Relaxed structures from a DFT study of atomic H adsorbed on Al-terminated RuAl(100) precovered with 3.7 N(CH3)2 per nm²

They can include metastable forms and reference structures, such as a clean host or a free molecule. Learned potentials proposed many of the starting structures, and made any amorphous part.

A slab (Al48C8H24N4Ru36), relaxed in rev-vdW-DF2 with the first 48 atoms held:
120
Lattice="10.7907 0 0 -4.1503 9.9606 0 0 0 25" pbc="T T F"
Al 0 0 6
Al 4.15 0.83 6
Al 8.3 1.66 6
Al 1.66 2.49 6
Al 5.81 3.32 6
Al -0.83 4.15 6
Al 3.32 4.98 6
Al 7.471 5.81 6
Al 0.83 6.64 6
Al 4.98 7.471 6
Al -1.66 8.3 6
Al 2.49 9.131 6
Ru 2.075 0.415 7.496
Ru 6.225 1.245 7.496
Ru -0.415 2.075 7.496
Ru 3.735 2.905 7.496
Ru 7.886 3.735 7.496
Ru 1.245 4.565 7.496
Ru 5.395 5.395 7.496
Ru -1.245 6.225 7.496
Ru 2.905 7.056 7.496
Ru 7.055 7.886 7.496
Ru 0.415 8.716 7.496
Ru 4.565 9.546 7.496
Al 0 0 8.993
Al 4.15 0.83 8.993
Al 8.3 1.66 8.993
Al 1.66 2.49 8.993
Al 5.81 3.32 8.993
Al -0.83 4.15 8.993
Al 3.32 4.98 8.993
Al 7.471 5.81 8.993
Al 0.83 6.64 8.993
Al 4.98 7.471 8.993
Al -1.66 8.3 8.993
Al 2.49 9.131 8.993
Ru 2.075 0.415 10.489
Ru 6.225 1.245 10.489
Ru -0.415 2.075 10.489
Ru 3.735 2.905 10.489
Ru 7.886 3.735 10.489
Ru 1.245 4.565 10.489
Ru 5.395 5.395 10.489
Ru -1.245 6.225 10.489
Ru 2.905 7.056 10.489
Ru 7.055 7.886 10.489
Ru 0.415 8.716 10.489
Ru 4.565 9.546 10.489
Al 5.766 3.337 11.947
Al 0.862 6.605 11.947
Al 4.099 0.865 11.992
Al 8.349 1.619 11.966
Al 1.661 2.492 12.016
Al -0.778 4.117 11.992
Al 3.316 4.974 12.033
Al 7.471 5.836 11.956
Al 4.99 7.485 11.991
Al -1.717 8.33 11.966
Al 2.514 9.141 11.956
Al 6.63 9.945 12.063
Ru 6.215 1.253 13.408
Ru 7.896 3.733 13.406
Ru -1.233 6.219 13.408
Ru 0.409 8.725 13.406
Ru 5.45 5.421 13.493
Ru 2.908 7.116 13.493
Ru 2.063 0.419 13.612
Ru -0.406 2.066 13.612
Ru 3.729 2.918 13.633
Ru 1.259 4.564 13.633
Ru 7.009 7.826 13.63
Ru 4.528 9.48 13.63
Al 8.262 1.658 14.708
Al 5.853 3.328 14.698
Al 0.821 6.683 14.698
Al -1.648 8.264 14.708
Al 4.226 0.776 14.927
Al 1.656 2.484 14.892
Al -0.909 4.199 14.927
Al 7.631 5.721 14.941
Al 2.345 9.243 14.941
Al 3.404 5.106 14.952
Al 4.917 7.376 15.041
Al 6.594 9.891 15.084
N 5.289 0.077 16.558
N -1.961 4.912 16.558
N 4.141 6.213 16.587
H 6.424 1.832 16.822
H -0.771 6.63 16.822
H 7.702 3.157 16.863
H 5.873 5.03 16.86
H 2.383 7.355 16.86
H -0.055 8.327 16.862
N 6.402 9.603 16.938
H 8.784 0.755 17.152
H -2.683 8.396 17.151
C 5.871 1.104 17.43
C -1.235 5.842 17.43
C 8.267 3.893 17.451
C 5.113 5.547 17.466
C 3.152 6.854 17.466
C 0.411 9.128 17.45
C 9.641 0.405 17.753
C -3.334 9.054 17.752
H 5.087 1.651 17.988
H 9.063 3.354 17.998
H -0.43 5.326 17.989
H -0.389 9.659 17.999
H 4.622 4.793 18.112
H 2.646 6.11 18.111
H 5.63 6.276 18.12
H 3.626 7.611 18.12
H 6.571 0.665 18.166
H 10.115 1.305 18.213
H 7.585 4.336 18.2
H -1.907 6.322 18.165
H 1.081 8.665 18.198
H -2.685 9.835 18.213
H 7.053 8.443 18.59
H 5.081 9.759 18.59

A slab (Al48C8H24N4Ru36), relaxed in rev-vdW-DF2 with the first 48 atoms held:
120
Lattice="10.7907 0 0 -4.1503 9.9606 0 0 0 25" pbc="T T F"
Al 0 0 6
Al 4.15 0.83 6
Al 8.3 1.66 6
Al 1.66 2.49 6
Al 5.81 3.32 6
Al -0.83 4.15 6
Al 3.32 4.98 6
Al 7.471 5.81 6
Al 0.83 6.64 6
Al 4.98 7.471 6
Al -1.66 8.3 6
Al 2.49 9.131 6
Ru 2.075 0.415 7.496
Ru 6.225 1.245 7.496
Ru -0.415 2.075 7.496
Ru 3.735 2.905 7.496
Ru 7.886 3.735 7.496
Ru 1.245 4.565 7.496
Ru 5.395 5.395 7.496
Ru -1.245 6.225 7.496
Ru 2.905 7.056 7.496
Ru 7.055 7.886 7.496
Ru 0.415 8.716 7.496
Ru 4.565 9.546 7.496
Al 0 0 8.993
Al 4.15 0.83 8.993
Al 8.3 1.66 8.993
Al 1.66 2.49 8.993
Al 5.81 3.32 8.993
Al -0.83 4.15 8.993
Al 3.32 4.98 8.993
Al 7.471 5.81 8.993
Al 0.83 6.64 8.993
Al 4.98 7.471 8.993
Al -1.66 8.3 8.993
Al 2.49 9.131 8.993
Ru 2.075 0.415 10.489
Ru 6.225 1.245 10.489
Ru -0.415 2.075 10.489
Ru 3.735 2.905 10.489
Ru 7.886 3.735 10.489
Ru 1.245 4.565 10.489
Ru 5.395 5.395 10.489
Ru -1.245 6.225 10.489
Ru 2.905 7.056 10.489
Ru 7.055 7.886 10.489
Ru 0.415 8.716 10.489
Ru 4.565 9.546 10.489
Al 5.778 3.355 11.947
Al 0.875 6.624 11.947
Al 4.127 0.82 11.956
Al 8.357 1.631 11.966
Al 1.651 2.476 11.991
Al -0.831 4.125 11.956
Al 3.324 4.986 12.033
Al 7.418 5.844 11.992
Al 4.979 7.469 12.016
Al -1.709 8.342 11.966
Al 2.541 9.095 11.992
Al 0.01 0.015 12.063
Ru 6.231 1.236 13.406
Ru 7.873 3.742 13.408
Ru -1.256 6.227 13.406
Ru 0.426 8.707 13.408
Ru 3.732 2.845 13.493
Ru 1.19 4.539 13.493
Ru 2.112 0.481 13.63
Ru -0.369 2.135 13.63
Ru 5.381 5.396 13.633
Ru 2.912 7.043 13.633
Ru 7.047 7.895 13.612
Ru 4.577 9.541 13.612
Al 8.288 1.697 14.708
Al 5.819 3.277 14.698
Al 0.787 6.632 14.698
Al -1.622 8.303 14.708
Al 4.295 0.717 14.942
Al -0.991 4.24 14.942
Al 7.55 5.762 14.927
Al 4.984 7.476 14.892
Al 2.414 9.185 14.927
Al 1.723 2.584 15.041
Al 3.236 4.854 14.952
Al 0.046 0.07 15.084
N 2.498 3.747 16.587
N 8.6 5.049 16.558
N 1.352 9.881 16.557
H 7.409 3.332 16.821
H 0.221 8.125 16.821
N 0.24 0.36 16.937
H 6.694 1.633 16.863
H 4.255 2.603 16.86
H 0.767 4.929 16.86
H -1.063 6.803 16.864
H 9.328 1.572 17.151
H -2.146 9.201 17.152
C 7.873 4.119 17.429
C 0.771 8.854 17.429
C 6.229 0.831 17.451
C 3.487 3.106 17.466
C 1.526 4.414 17.466
C -1.628 6.068 17.451
C 9.98 0.914 17.753
C -3 9.557 17.753
H 7.03 0.301 17.999
H 7.068 4.636 17.988
H -2.424 6.606 17.998
H 1.556 8.308 17.988
H 3.013 2.349 18.12
H 1.01 3.685 18.121
H 3.994 3.849 18.111
H 2.018 5.168 18.111
H 9.33 0.136 18.218
H 5.558 1.292 18.199
H 8.545 3.638 18.164
H -0.946 5.624 18.201
H -3.477 8.661 18.218
H 0.07 9.292 18.164
H 1.564 0.204 18.587
H -0.405 1.528 18.587

A slab (Al48C8H24N4Ru36), relaxed in rev-vdW-DF2 with the first 48 atoms held:
120
Lattice="10.7907 0 0 -4.1503 9.9606 0 0 0 25" pbc="T T F"
Al 0 0 6
Al 4.15 0.83 6
Al 8.3 1.66 6
Al 1.66 2.49 6
Al 5.81 3.32 6
Al -0.83 4.15 6
Al 3.32 4.98 6
Al 7.471 5.81 6
Al 0.83 6.64 6
Al 4.98 7.471 6
Al -1.66 8.3 6
Al 2.49 9.131 6
Ru 2.075 0.415 7.496
Ru 6.225 1.245 7.496
Ru -0.415 2.075 7.496
Ru 3.735 2.905 7.496
Ru 7.886 3.735 7.496
Ru 1.245 4.565 7.496
Ru 5.395 5.395 7.496
Ru -1.245 6.225 7.496
Ru 2.905 7.056 7.496
Ru 7.055 7.886 7.496
Ru 0.415 8.716 7.496
Ru 4.565 9.546 7.496
Al 0 0 8.993
Al 4.15 0.83 8.993
Al 8.3 1.66 8.993
Al 1.66 2.49 8.993
Al 5.81 3.32 8.993
Al -0.83 4.15 8.993
Al 3.32 4.98 8.993
Al 7.471 5.81 8.993
Al 0.83 6.64 8.993
Al 4.98 7.471 8.993
Al -1.66 8.3 8.993
Al 2.49 9.131 8.993
Ru 2.075 0.415 10.489
Ru 6.225 1.245 10.489
Ru -0.415 2.075 10.489
Ru 3.735 2.905 10.489
Ru 7.886 3.735 10.489
Ru 1.245 4.565 10.489
Ru 5.395 5.395 10.489
Ru -1.245 6.225 10.489
Ru 2.905 7.056 10.489
Ru 7.055 7.886 10.489
Ru 0.415 8.716 10.489
Ru 4.565 9.546 10.489
Al 5.787 3.354 11.945
Al 0.871 6.63 11.941
Al 4.114 0.82 11.967
Al 8.364 1.635 11.97
Al 1.652 2.472 11.999
Al -0.827 4.117 11.964
Al 3.328 4.987 12.026
Al 7.422 5.833 11.988
Al 4.979 7.464 12.004
Al -1.711 8.353 11.972
Al 2.529 9.098 11.984
Al 0.013 0.017 12.067
Ru 6.234 1.238 13.405
Ru 7.887 3.731 13.419
Ru -1.259 6.234 13.399
Ru 0.414 8.712 13.412
Ru 3.743 2.851 13.491
Ru 1.197 4.552 13.484
Ru 5.39 5.391 13.622
Ru 2.904 7.05 13.617
Ru 7.048 7.882 13.596
Ru 4.567 9.537 13.584
Ru 2.087 0.485 13.685
Ru -0.354 2.124 13.666
Al 8.301 1.677 14.724
Al 5.829 3.278 14.702
Al 0.785 6.639 14.693
Al -1.636 8.302 14.726
Al 4.291 0.725 14.945
Al -0.961 4.257 14.937
Al 3.254 4.885 14.936
Al 7.552 5.742 14.929
Al 4.975 7.464 14.853
Al 2.409 9.186 14.918
Al 1.758 2.641 15.029
Al 10.766 0.011 15.112
N 2.552 3.836 16.59
N 8.649 5.054 16.556
N 1.356 9.891 16.554
H 7.681 3.205 16.828
H -1.206 6.926 16.85
H 0.27 8.103 16.818
H 6.633 1.687 16.854
H 4.307 2.69 16.864
H 0.815 5.013 16.86
N 6.475 9.949 16.983
H 5.01 8.437 17.125
H 1.181 1.573 17.279
C 6.232 0.85 17.44
C 8.048 4.043 17.434
C -1.659 6.119 17.444
C 0.759 8.875 17.428
C 3.571 3.243 17.468
C 1.605 4.542 17.465
C 5.791 8.932 17.736
C 0.703 0.752 17.84
H 7.079 0.346 17.945
H 4.113 4.02 18.04
H 7.195 4.452 18.009
H 2.109 5.336 18.049
H -2.49 6.559 18.028
H 6.465 8.129 18.12
H 1.527 8.377 18.052
H -0.002 9.313 18.104
H 5.571 1.265 18.224
H 3.122 2.537 18.193
H 8.788 3.643 18.154
H 1.121 3.848 18.18
H -0.901 5.752 18.161
H 1.528 0.145 18.287
H 5.267 9.356 18.622
H 0.15 1.21 18.69

A slab (Al48C8H24N4Ru36), relaxed in rev-vdW-DF2 with the first 48 atoms held:
120
Lattice="10.7907 0 0 -4.1503 9.9606 0 0 0 25" pbc="T T F"
Al 0 0 6
Al 4.15 0.83 6
Al 8.3 1.66 6
Al 1.66 2.49 6
Al 5.81 3.32 6
Al -0.83 4.15 6
Al 3.32 4.98 6
Al 7.471 5.81 6
Al 0.83 6.64 6
Al 4.98 7.471 6
Al -1.66 8.3 6
Al 2.49 9.131 6
Ru 2.075 0.415 7.496
Ru 6.225 1.245 7.496
Ru -0.415 2.075 7.496
Ru 3.735 2.905 7.496
Ru 7.886 3.735 7.496
Ru 1.245 4.565 7.496
Ru 5.395 5.395 7.496
Ru -1.245 6.225 7.496
Ru 2.905 7.056 7.496
Ru 7.055 7.886 7.496
Ru 0.415 8.716 7.496
Ru 4.565 9.546 7.496
Al 0 0 8.993
Al 4.15 0.83 8.993
Al 8.3 1.66 8.993
Al 1.66 2.49 8.993
Al 5.81 3.32 8.993
Al -0.83 4.15 8.993
Al 3.32 4.98 8.993
Al 7.471 5.81 8.993
Al 0.83 6.64 8.993
Al 4.98 7.471 8.993
Al -1.66 8.3 8.993
Al 2.49 9.131 8.993
Ru 2.075 0.415 10.489
Ru 6.225 1.245 10.489
Ru -0.415 2.075 10.489
Ru 3.735 2.905 10.489
Ru 7.886 3.735 10.489
Ru 1.245 4.565 10.489
Ru 5.395 5.395 10.489
Ru -1.245 6.225 10.489
Ru 2.905 7.056 10.489
Ru 7.055 7.886 10.489
Ru 0.415 8.716 10.489
Ru 4.565 9.546 10.489
Al 0.011 0.001 12.037
Al 4.121 0.816 11.969
Al 8.348 1.66 11.977
Al 1.66 2.467 11.984
Al 5.807 3.351 11.952
Al -0.84 4.126 11.957
Al 3.343 4.995 12.006
Al 7.436 5.824 11.994
Al 0.842 6.642 11.95
Al 4.964 7.47 12.002
Al -1.695 8.333 11.976
Al 2.524 9.097 11.994
Ru 6.236 1.242 13.416
Ru 1.244 4.564 13.428
Ru 0.411 8.711 13.431
Ru 3.746 2.854 13.486
Ru 7.882 3.766 13.498
Ru -1.285 6.222 13.486
Ru 7.04 7.893 13.549
Ru -0.348 2.051 13.595
Ru 5.376 5.395 13.584
Ru 2.888 7.048 13.638
Ru 4.554 9.549 13.588
Ru 2.098 0.485 13.671
Al 8.304 1.697 14.746
Al 5.812 3.293 14.717
Al -0.824 4.149 14.741
Al 0.772 6.629 14.722
Al -1.655 8.311 14.745
Al 4.98 7.466 14.834
Al 3.263 4.881 14.943
Al 2.398 9.192 14.944
Al 4.289 0.738 14.95
Al 1.742 2.643 14.997
Al 7.451 5.831 15.034
Al 6.656 9.921 15.094
N 2.492 3.83 16.575
N 1.313 9.936 16.561
H 0.122 8.198 16.846
H 6.678 1.698 16.876
H 4.217 2.645 16.873
H 0.761 5.04 16.851
N 7.53 5.823 16.902
N 6.593 9.825 16.96
H -2.281 7.676 17.146
H 5.792 7.876 17.133
H 6.373 4.09 17.165
H 0.898 1.712 17.282
C 1.551 4.554 17.448
C 0.661 8.951 17.442
C 6.194 0.893 17.453
C 3.471 3.19 17.469
C -2.371 6.687 17.639
C 7.15 4.677 17.688
C 5.793 8.851 17.662
C 0.219 1.01 17.795
H -1.34 6.271 17.759
H 4.732 9.164 17.808
H 7.997 3.977 17.898
H 6.983 0.36 18.015
H 2.069 5.338 18.031
H 10.092 1.588 18.064
H 4.004 3.938 18.086
H 1.404 8.42 18.068
H -0.069 9.437 18.116
H 5.519 1.361 18.193
H 2.982 2.47 18.153
H 1.056 3.87 18.162
H 6.726 4.975 18.67
H -2.755 6.888 18.66
H 6.206 8.64 18.671
H 0.704 0.717 18.751

A slab (Al48C8H25N4Ru36), relaxed in rev-vdW-DF2 with the first 48 atoms held:
121
Lattice="10.7907 0 0 -4.1503 9.9606 0 0 0 25" pbc="T T F"
Al 0 0 6
Al 4.15 0.83 6
Al 8.3 1.66 6
Al 1.66 2.49 6
Al 5.81 3.32 6
Al -0.83 4.15 6
Al 3.32 4.98 6
Al 7.471 5.81 6
Al 0.83 6.64 6
Al 4.98 7.471 6
Al -1.66 8.3 6
Al 2.49 9.131 6
Ru 2.075 0.415 7.496
Ru 6.225 1.245 7.496
Ru -0.415 2.075 7.496
Ru 3.735 2.905 7.496
Ru 7.886 3.735 7.496
Ru 1.245 4.565 7.496
Ru 5.395 5.395 7.496
Ru -1.245 6.225 7.496
Ru 2.905 7.056 7.496
Ru 7.055 7.886 7.496
Ru 0.415 8.716 7.496
Ru 4.565 9.546 7.496
Al 0 0 8.993
Al 4.15 0.83 8.993
Al 8.3 1.66 8.993
Al 1.66 2.49 8.993
Al 5.81 3.32 8.993
Al -0.83 4.15 8.993
Al 3.32 4.98 8.993
Al 7.471 5.81 8.993
Al 0.83 6.64 8.993
Al 4.98 7.471 8.993
Al -1.66 8.3 8.993
Al 2.49 9.131 8.993
Ru 2.075 0.415 10.489
Ru 6.225 1.245 10.489
Ru -0.415 2.075 10.489
Ru 3.735 2.905 10.489
Ru 7.886 3.735 10.489
Ru 1.245 4.565 10.489
Ru 5.395 5.395 10.489
Ru -1.245 6.225 10.489
Ru 2.905 7.056 10.489
Ru 7.055 7.886 10.489
Ru 0.415 8.716 10.489
Ru 4.565 9.546 10.489
Al 4.182 0.84 11.948
Al 4.984 7.485 11.945
Al 10.745 0.014 11.987
Al 8.306 1.646 11.999
Al 1.64 2.539 11.97
Al 5.839 3.289 11.99
Al -0.836 4.171 12.044
Al 3.295 4.961 11.95
Al 7.518 5.793 11.977
Al 0.792 6.63 11.998
Al -1.654 8.257 11.982
Al 2.499 9.16 12
Ru 2.064 0.438 13.395
Ru 2.916 7.058 13.415
Ru 7.056 7.881 13.44
Ru 3.764 2.913 13.495
Ru 5.389 5.351 13.462
Ru 0.381 8.719 13.486
Ru 6.234 1.228 13.576
Ru -0.406 2.059 13.577
Ru 7.898 3.724 13.554
Ru 1.204 4.612 13.587
Ru 4.569 9.526 13.633
Ru -1.194 6.281 13.834
Al 4.125 0.823 14.713
Al 1.694 2.508 14.741
Al 3.313 4.983 14.737
Al 7.399 5.799 14.736
Al 4.996 7.41 14.718
Al 8.295 1.653 14.829
Al -1.793 8.477 14.93
Al 2.428 9.048 14.943
Al -4.064 9.904 14.939
Al 5.835 3.302 15.03
Al 1.01 6.776 14.98
Al -0.859 4.077 15.094
H -1.139 6.371 15.496
N 1.749 7.895 16.576
N -2.916 9.188 16.556
H 6.773 7.394 16.839
H 2.318 1.036 16.87
N 5.802 3.374 16.899
H 3.551 6.793 16.852
H -0.032 8.992 16.865
N -0.909 4.011 16.963
H 7.163 4.967 17.14
H 4.637 1.647 17.171
H 8.361 2.553 17.153
H 0.519 5.526 17.257
C 1.785 0.263 17.449
C 2.787 7.318 17.45
C 7.251 8.185 17.437
C 0.761 8.523 17.467
C 6.275 4.522 17.633
C 4.882 2.594 17.687
C 9.275 2.91 17.671
H 5.509 5.329 17.748
H -0.835 2.035 17.808
C 0.096 4.65 17.777
H 3.912 3.111 17.89
H 0.981 0.765 18.018
H 0.959 3.983 18.026
H 3.294 8.107 18.036
H -2.791 7.71 18.099
H 0.295 7.78 18.142
H 6.472 8.642 18.076
H 1.224 9.309 18.093
H 2.359 6.587 18.16
H -1.656 9.796 18.181
H 5.316 2.321 18.673
H 8.942 3.215 18.685
H 6.603 4.244 18.655
H -0.322 5.004 18.744

A slab (Al48C8H25N4Ru36), relaxed in rev-vdW-DF2 with the first 48 atoms held:
121
Lattice="10.7907 0 0 -4.1503 9.9606 0 0 0 25" pbc="T T F"
Al 0 0 6
Al 4.15 0.83 6
Al 8.3 1.66 6
Al 1.66 2.49 6
Al 5.81 3.32 6
Al -0.83 4.15 6
Al 3.32 4.98 6
Al 7.471 5.81 6
Al 0.83 6.64 6
Al 4.98 7.471 6
Al -1.66 8.3 6
Al 2.49 9.131 6
Ru 2.075 0.415 7.496
Ru 6.225 1.245 7.496
Ru -0.415 2.075 7.496
Ru 3.735 2.905 7.496
Ru 7.886 3.735 7.496
Ru 1.245 4.565 7.496
Ru 5.395 5.395 7.496
Ru -1.245 6.225 7.496
Ru 2.905 7.056 7.496
Ru 7.055 7.886 7.496
Ru 0.415 8.716 7.496
Ru 4.565 9.546 7.496
Al 0 0 8.993
Al 4.15 0.83 8.993
Al 8.3 1.66 8.993
Al 1.66 2.49 8.993
Al 5.81 3.32 8.993
Al -0.83 4.15 8.993
Al 3.32 4.98 8.993
Al 7.471 5.81 8.993
Al 0.83 6.64 8.993
Al 4.98 7.471 8.993
Al -1.66 8.3 8.993
Al 2.49 9.131 8.993
Ru 2.075 0.415 10.489
Ru 6.225 1.245 10.489
Ru -0.415 2.075 10.489
Ru 3.735 2.905 10.489
Ru 7.886 3.735 10.489
Ru 1.245 4.565 10.489
Ru 5.395 5.395 10.489
Ru -1.245 6.225 10.489
Ru 2.905 7.056 10.489
Ru 7.055 7.886 10.489
Ru 0.415 8.716 10.489
Ru 4.565 9.546 10.489
Al 5.792 3.358 11.94
Al 0.874 6.631 11.938
Al 4.107 0.82 11.96
Al 8.369 1.635 11.971
Al 1.634 2.471 12.013
Al -0.818 4.105 11.975
Al 3.331 4.991 12.021
Al 7.42 5.828 11.98
Al 4.977 7.465 12.003
Al -1.712 8.358 11.964
Al 2.534 9.092 11.982
Al 0.01 0.029 12.077
Ru 6.215 1.231 13.381
Ru 7.89 3.732 13.425
Ru -1.264 6.249 13.377
Ru 0.416 8.711 13.407
Ru 3.756 2.858 13.476
Ru 1.214 4.564 13.483
Ru 5.392 5.388 13.619
Ru 2.907 7.052 13.612
Ru 7.049 7.87 13.583
Ru 4.57 9.536 13.595
Ru 2.095 0.476 13.667
Ru -0.362 2.132 13.826
Al 8.217 1.658 14.711
Al 5.834 3.276 14.698
Al 0.786 6.641 14.689
Al -1.634 8.302 14.719
Al 4.282 0.721 14.938
Al -0.951 4.34 14.915
Al 3.258 4.892 14.937
Al 7.546 5.738 14.924
Al 4.974 7.457 14.851
Al 2.406 9.187 14.917
Al 1.828 2.634 15.011
Al 6.644 9.894 15.114
H -0.325 2.228 15.489
N -2.094 5.042 16.548
N 2.549 3.799 16.591
N 1.349 9.897 16.55
H 7.869 3.122 16.819
H -1.272 6.969 16.848
H 0.292 8.09 16.813
H 6.573 1.727 16.866
H 4.334 2.703 16.865
H 0.777 4.921 16.854
N 6.56 9.863 16.985
H 5.028 8.421 17.145
H 1.43 1.342 17.239
C 6.21 0.864 17.441
C 8.165 3.99 17.424
C -1.655 6.125 17.44
C 0.765 8.87 17.424
C 3.581 3.231 17.469
C 1.571 4.464 17.464
C 0.837 0.624 17.829
C 5.809 8.912 17.759
H 7.081 0.38 17.924
H 4.097 4.023 18.045
H 7.276 4.332 17.989
H -2.5 6.501 18.048
H 1.54 8.387 18.05
H 2.045 5.268 18.062
H -0.858 5.799 18.134
H -0.005 9.295 18.096
H 5.548 1.243 18.241
H 3.153 2.51 18.192
H 1.104 3.747 18.166
H 8.927 3.654 18.153
H 6.44 8.103 18.2
H -2.581 9.917 18.346
H 0.313 1.194 18.63
H 5.275 9.394 18.609

A slab (Al48C8H25N4Ru36), relaxed in rev-vdW-DF2 with the first 48 atoms held:
121
Lattice="10.7907 0 0 -4.1503 9.9606 0 0 0 25" pbc="T T F"
Al 0 0 6
Al 4.15 0.83 6
Al 8.3 1.66 6
Al 1.66 2.49 6
Al 5.81 3.32 6
Al -0.83 4.15 6
Al 3.32 4.98 6
Al 7.471 5.81 6
Al 0.83 6.64 6
Al 4.98 7.471 6
Al -1.66 8.3 6
Al 2.49 9.131 6
Ru 2.075 0.415 7.496
Ru 6.225 1.245 7.496
Ru -0.415 2.075 7.496
Ru 3.735 2.905 7.496
Ru 7.886 3.735 7.496
Ru 1.245 4.565 7.496
Ru 5.395 5.395 7.496
Ru -1.245 6.225 7.496
Ru 2.905 7.056 7.496
Ru 7.055 7.886 7.496
Ru 0.415 8.716 7.496
Ru 4.565 9.546 7.496
Al 0 0 8.993
Al 4.15 0.83 8.993
Al 8.3 1.66 8.993
Al 1.66 2.49 8.993
Al 5.81 3.32 8.993
Al -0.83 4.15 8.993
Al 3.32 4.98 8.993
Al 7.471 5.81 8.993
Al 0.83 6.64 8.993
Al 4.98 7.471 8.993
Al -1.66 8.3 8.993
Al 2.49 9.131 8.993
Ru 2.075 0.415 10.489
Ru 6.225 1.245 10.489
Ru -0.415 2.075 10.489
Ru 3.735 2.905 10.489
Ru 7.886 3.735 10.489
Ru 1.245 4.565 10.489
Ru 5.395 5.395 10.489
Ru -1.245 6.225 10.489
Ru 2.905 7.056 10.489
Ru 7.055 7.886 10.489
Ru 0.415 8.716 10.489
Ru 4.565 9.546 10.489
Al 0.804 6.667 11.934
Al -4.108 9.947 11.943
Al 4.144 0.839 12.008
Al 8.246 1.71 11.966
Al 1.71 2.454 11.991
Al -0.865 4.141 11.96
Al 3.388 4.944 11.971
Al 7.46 5.795 11.996
Al 4.992 7.438 11.961
Al -1.659 8.307 12.021
Al 2.445 9.165 11.976
Al 5.808 3.335 12.074
Ru -0.429 2.072 13.403
Ru 1.257 4.555 13.399
Ru 2.902 7.077 13.39
Ru 4.555 9.552 13.399
Ru -1.237 6.176 13.478
Ru 7.006 7.87 13.491
Ru 2.078 0.399 13.625
Ru 6.219 1.242 13.591
Ru 0.417 8.691 13.595
Ru 3.72 2.901 13.712
Ru 7.91 3.806 13.669
Ru 5.456 5.442 13.663
Al 8.323 1.659 14.723
Al 3.305 5.085 14.704
Al 0.85 6.588 14.688
Al 6.594 9.958 14.697
Al 4.173 0.748 14.845
Al 1.494 2.506 14.909
Al -0.686 4.078 14.928
Al 4.837 7.561 14.939
Al -1.722 8.198 14.933
Al 2.581 9.084 14.922
Al 7.574 5.957 15.024
Al 5.859 3.339 15.109
H 3.596 2.967 15.372
N 0.546 3.26 16.555
N -2.401 7.144 16.591
N 3.639 8.361 16.55
H 1.984 4.79 16.813
H 2.368 6.695 16.816
H 9.012 0.092 16.86
H 9.933 1.72 16.857
H -0.645 5.991 16.859
H 6.658 8.322 16.867
N 5.701 3.285 16.977
H 4.382 1.634 17.104
H 6.947 4.948 17.288
C -0.171 2.341 17.447
C 1.391 4.091 17.422
C 2.926 7.42 17.424
C 4.232 9.367 17.442
C -1.379 6.547 17.463
C 7.449 7.852 17.47
C 5.084 2.225 17.727
C 6.507 4.105 17.847
H 7.605 0.005 17.955
H 0.52 1.669 17.994
H 2.097 3.471 18.006
H -0.834 7.324 18.034
H -2.832 8.649 18.047
H 0.793 4.687 18.138
H 3.623 6.858 18.076
H 2.199 7.947 18.072
H 5.815 1.498 18.155
H -0.772 2.896 18.192
H -1.827 5.843 18.19
H 6.97 7.162 18.191
H 4.863 8.898 18.22
H 7.353 3.548 18.317
H 4.485 2.613 18.581
H 5.91 4.537 18.681
